When Y-substituted rutile TiO2 (8-f.u. supercell, 2 Y_Ti, 1 oxygen vacancy) (lowest arrangement found, (110) film clamped to the lattice of MoO2, space group P1, the ideal rutile cell's axes a ≤ b) is calculated with r2SCAN+rVV10 (remark: this method missed its lab check; the rutile cell is partly reconstructed; functionals give different space groups; for one orientation of the dopants; the film keeps a shear from its dopants' order; r2SCAN+rVV10 missed a lab check of how strain shifts anatase's soft mode; undoped rutile TiO2 comes out much too soft), the soft-mode frequency (E ∥ c) is 368 cm^-1 and the a-axis soft-mode contribution normalized to the a-axis ionic dielectric constant is 0.10.